Simulation summary

Crystal  Symmetry  Functional  Volume [Å³ per atom]
As4 Ga3 In2 Sb1  Cm  optPBE-vdW  28